Simulation summary

PbGeTe₂ (Pm, no. 6); HSE; calculated E_g^dir: 1.20 eV
Ga₂BaO₃S (Imm2, no. 44); r2SCANh; net spin moment: 0.00 μB per atom
sodium zirconium selenide (Na₂ZrSe₃) (C2/m, no. 12); r²SCAN; formation energy per atom: -1.55 eV atom⁻¹
AgHgTeCl (Pbam); r2SCAN+rVV10; modulus of rigidity (G): 5 GPa; Young's modulus (Y): 13 GPa